Simulation summary

DD-PBE0 on HSE06 geometries gives boron on the silicon site in β-SiC (3C polytype, charge 0, spin 1/2, about C3v symmetry, nucleus: C with 1 B at 1.65 Å and 3 Si at 1.91 Å, 3.12 Å from the atom with the most spin, mean of 3 alike) an isotropic ¹³C hyperfine coupling a of 7.66 MHz, an axial ¹³C hyperfine coupling b (A∥ = a + 2b) of 3.89 MHz and a net spin on the atom (in its Voronoi cell) of 0.034 electrons.